rSCAN predicts that PbAlS2F (space group P4/mmm) (+2.25% shear deformation between [001] and [100]) has an energy difference ΔE with respect to the unstrained lattice of 1.540 meV per atom and a shear stress component of 1.262 GPa.
GGA-PBEsol gives Zn2TaNb3Ge4Sb2 (space group I4mm) a calculated density of 8.681 g/cm³, an avg. NN distance rNN of 2.694 angstrom, an a of 5.103 angstrom, a c lattice constant of 16.52 angstrom and a mean bond length between the Zn site and its 17 nearest neighbours of 3.261 angstrom.
r2SCAN meta-GGA predicts that MgZn4O5 (space group Cm) (+1% biaxial strain parallel to (100)) has an energy difference ΔE with respect to the unstrained lattice of 1.389 meV per atom and a mean in-plane normal stress in the tension-positive convention of 1.995 GPa.
PBE+D4 gives Na6O2BrI (space group P4/mmm) a directionally averaged hole effective mass (harmonic mean) of 1.347 m₀.